Simulation summary

Crystal; System; Functional; Remark; Result
CH3CH2OH adsorbed on a (110) molybdenum surface already carrying 2.3 ethylcyclopentadienyl ligands per square nanometer; 1.75 nm² cell; r2SCAN+rVV10//rev-vdW-DF2; the same calculation in rev-vdW-DF2 missed its lab check on clean surfaces; adsorption energy (negative values indicate binding) -0.55 eV
(CH3)2NNH2 adsorbed on Ru(0001) with a precoverage of 2.9 PF3 nm⁻²; 1.02 nm² cell; rev-vdW-DF2; this method missed its lab check on clean surfaces; "adsorption energy (negative values indicate binding) -2.14 eV; adsorption energy relative to that on the clean surface (positive = destabilized) -0.34 eV"
HBr on GaN(10-10) where each outermost Ga holds one NH2 and each outermost N holds one H; coverage 1.01 per nm², intact; r2SCAN+rVV10; "not checked against measurements; at best metastable, as a reacted form is lower in r2SCAN+rVV10"; E_ads (negative for stable adsorption) -0.27 eV
CoCp(CO)2 adsorbed on Si(110), with one H on each top Si atom; coverage 0.80 per nm², intact; rev-vdW-DF2//r2SCAN+rVV10; not checked against measurements; E_ads (negative for stable adsorption) -0.40 eV
N2O adsorbed on Rh(111) precovered with 9.9 CO per nm²; 1.01 nm² cell; optB88-vdW//rev-vdW-DF2; the same calculation in rev-vdW-DF2 missed its lab check on clean surfaces; "adsorption energy (negative values indicate binding) -0.59 eV; adsorption energy relative to that on the clean surface (positive = destabilized) -0.01 eV"